DFT results

[r2SCAN ΔSCF on r2SCAN+rVV10 geometries] bare (-111) surface of monoclinic ZrO2, surface Zr atom (bonded to 6 O, and to Cl of the adsorbate; 1.3 Å below the adsorbate-free surface's top heavy atom; one of 2 alike) beside reacted Cl2 (split into Cl (on O) and Cl (on Zr)), coverage 0.75 × 10¹⁴ cm⁻² (remark: its lab check passed, but had no case like this; other products may be lower; less sure for a transition metal in a compound): XPS chemical shift of Zr 3d5/2 from the substrate component = 0.08 eV, initial-state contribution to the substrate-referenced zirconium 3d5/2 binding-energy shift = 0.07 eV, Zr 3d5/2 XPS shift due to final-state effects, measured from the substrate's own peak = 0.01 eV